Within transition-state theory on r2SCAN+rVV10, the reaction [C6H17N2Si]* + Ru(acac)3 → acac* + [C6H17N2Si]Ru(acac)2* (Ru(acac)3 = tris(acetylacetonato)ruthenium) at a full inhibitor layer of bis(dimethylamino)dimethylsilane (bound by SiMe2(NMe2)2 → SiC6H17N2* + ½ H2; 1.9 per nm²) on bare Ru(0001) (1.57 nm² cell, gas at 10 Pa) (remark: not checked against measurements; from a constrained structure, not a true saddle; with estimated vibrations) is found to have a log10 A (s⁻¹), reaction from the adsorbed state, 250 °C of 8.6 and a log10 k_fwd (k_fwd in s⁻¹, adsorbed reactant) at 250 °C of -20.5.
The reaction HfCp2Me2 → Hf(C5H5)2Me* + Me* (HfCp2Me2 = bis(cyclopentadienyl)dimethylhafnium) at a full inhibitor layer of aniline (bound by aniline → C6H6N* + ½ H2; 2.7 per nm²) on bare W(110) slab (1.48 nm² cell, gas at 10 Pa) was studied in transition-state theory on r2SCAN+rVV10 (remark: not checked against measurements; from a constrained structure, not a true saddle; its electronic state is in doubt; with estimated vibrations), where its log10 A (s⁻¹), reaction from the adsorbed state, 250 °C equals 10.0 and its log10 k_fwd (k_fwd in s⁻¹, adsorbed reactant) at 250 °C equals -20.5.
Within transition-state theory on r2SCAN+rVV10, the reaction Ru(EtCp)2 → Ru(EtCp)* + EtCp* (Ru(EtCp)2 = bis(ethylcyclopentadienyl)ruthenium) at a full inhibitor layer of 1,3-diisopropylimidazol-2-ylidene (bound by IiPr → IiPr*; 1.3 per nm²) on bare Cu(111) slab (1.48 nm² cell, gas at 10 Pa) (remark: not checked against measurements; with estimated vibrations) is found to have a log10 A (s⁻¹), reaction from the adsorbed state, 250 °C of 13.9 and a log10 k_fwd (k_fwd in s⁻¹, adsorbed reactant) at 250 °C of -12.0.
The reaction O-[C3H9Si]* + HfCp(OMe)3 → O-Hf(C5H5)(OMe)2* + [C3H9Si]OMe (HfCp(OMe)3 = (cyclopentadienyl)trimethoxohafnium) at a full inhibitor layer of (dimethylamino)trimethylsilane (bound by SiMe3(NMe2) + H* → SiC3H9* + C2H7N; 2.5 per nm²), less one molecule per cell, on non-crystalline HfO2 with 6.7 surface OH groups per square nanometer (1.19 nm² cell, gas at 10 Pa) was studied in transition-state theory on r2SCAN+rVV10 (remark: not checked against measurements; from a constrained structure, not a true saddle; one patch of a glass that a learned potential made; with estimated vibrations), where its log10 A (s⁻¹), reaction from the adsorbed state, 250 °C equals 13.1 and its log10 k_fwd (k_fwd in s⁻¹, adsorbed reactant) at 250 °C equals 0.4.
Within transition-state theory on r2SCAN+rVV10, the reaction Y(MeCp)3 → Y(MeCp)2* + MeCp* (Y(MeCp)3 = tris(methylcyclopentadienyl)yttrium) at a full inhibitor layer of aniline (bound by aniline → C6H6N* + ½ H2; 4.5 per nm²) on bare TiN(100) slab (1.78 nm² cell, gas at 10 Pa) (remark: not checked against measurements; a surface atom is drawn up, over an unknown barrier; from a constrained structure, not a true saddle; its electronic state is in doubt; with estimated vibrations) is found to have a log10 A (s⁻¹), reaction from the adsorbed state, 250 °C of 12.0 and a log10 k_fwd (k_fwd in s⁻¹, adsorbed reactant) at 250 °C of -37.1.
Within transition-state theory on r2SCAN+rVV10, the reaction [C4H9S]* + InCp → C5H5* + [C4H9S]In (InCp = (cyclopentadienyl)indium) at a full inhibitor layer of butanethiol (bound by BuSH → C4H9S* + ½ H2; 5.9 per nm²), less one molecule per cell, on bare Mo(110) (1.54 nm² cell, gas at 10 Pa) (remark: not checked against measurements; from a constrained structure, not a true saddle; with estimated vibrations) is found to have a log10 A (s⁻¹), reaction from the adsorbed state, 250 °C of 12.1 and a log10 k_fwd (k_fwd in s⁻¹, adsorbed reactant) at 250 °C of 9.6.
The reaction O-H* + RuO4 → O-RuO3(OH)* at a full inhibitor layer of (dimethylamino)dimethyl(octyl)silane (bound by SiMe2(nOct)(NMe2) + H* → SiC10H23* + C2H7N; 2.8 per nm²), less one molecule per cell, on non-crystalline SiO2 with 4.1 surface OH groups per square nanometer (1.45 nm² cell, gas at 10 Pa) was studied in transition-state theory on r2SCAN+rVV10 (remark: not checked against measurements; an unconfirmed saddle; one patch of a glass that a learned potential made; the reference layer relaxed to a lower form; the slab has a lower form; with estimated vibrations), where its log10 A (s⁻¹), reaction from the adsorbed state, 250 °C equals 11.2 and its log10 k_fwd (k_fwd in s⁻¹, adsorbed reactant) at 250 °C equals 0.8.